DFT results

PBEsol gives CsScS2O8 (P-3m1, #164) a theoretical lowest direct band-gap energy E_dir of 4.231 eV.
r2SCAN predicts that BaInO6I (P312, #149) (remark: without LO-TO splitting) has a highest optical phonon frequency at Γ of 694 cm^-1.
PBEsol predicts that BaSrPd2Zn2 (P-3m1, #164) has a ρ(300 K) of 16.1 uOhm cm.
PBEsol+SOC gives GdGaAl3 (Fmm2, #42) a net magnetization of 1.37 μB per atom.
MACE-MPA-0 (machine-learned potential) predicts that Be3Mn3Se4Te2 (P3m1, #156) (remark: not the ground state) has a stiffness matrix element C44 of 9.01 GPa, a Poisson's ratio (Voigt–Reuss–Hill average) of 0.349, a polycrystalline longitudinal sound velocity of 3.708 km/s, an isotropic aggregate VS of 1.787 km/s and a Debye characteristic temperature from elastic data of 212.3 K.
r²SCAN+rVV10 gives P2Se3 (P-3m1) a formation energy from the elements of 0.09 eV per atom.
rev-vdW-DF2 predicts that Au2ZnGeS4 (I-42m, #121) has a formation energy from the elements of -0.29 eV per atom.
HSE06+D3 gives AgNCO (P2_1/m, #11) ((001) plane strained biaxially by +2%) a lowest zone-center optical phonon frequency (negative if imaginary) of 41.60 cm^-1.